DFT results

Within r2SCAN on HSE06 geometries, Nb_Mg in periclase (MgO) (charge +1, spin 1, about D4h symmetry, nucleus: Nb with 6 O at 2.11 to 2.18 Å, part of the defect and with the most spin) (remark: transition-metal guests' couplings missed their lab check; the orbital term is left out, and may be large; in a test radical the isotropic part was over 25% off the all-electron value) is found to have an axial ⁹³Nb hyperfine coupling b (A∥ = a + 2b) of 44.5 MHz. Within DFT-HSE06, Nb on Hf's site next to a vacancy of O in monoclinic HfO2 in P21/c (charge -3, spin 1, on the O site with 3 Hf at a mean 2.08 Å, about C1 symmetry, nucleus: Nb with 4 O at 2.10 to 2.24 Å and 1 Hf at 2.78 Å, part of the defect and with the most spin) (remark: transition-metal guests' couplings missed their lab check; the ground state is unsure; the orbital term is left out, and may be large) is found to have an axial ⁹³Nb hyperfine coupling b (A∥ = a + 2b) of 20.8 MHz.